Simulation summary

When an O atom (neighbours Ga at 1.87 Å (which has 4 O), In at 2.17 Å (5 O), In at 2.20 Å (5 O), Zn at 2.36 Å (4 O)) in amorphous InGaZnO4 (cooled at 3 K/ps) (defect-free, quenched sample 3, 1 eV broadening, energy scale calibrated to ZnO's measured peak) is calculated with r2SCAN with half a core hole (remark: such values missed their lab check; a learned potential made the glass), the X-ray absorption onset E_onset at the O K edge (0.25 Mb criterion) is 531.91 eV, the center of mass of the O K-edge XAS spectrum between 528 and 548 eV is 538.68 eV, the O K-edge XAS peak position (1st of 3 peaks) is 536.4 eV, the energy position of oxygen K-edge XANES peak 2 of 3 is 538.5 eV and the O K-edge absorption peak energy (3rd of 3 peaks) is 544.6 eV.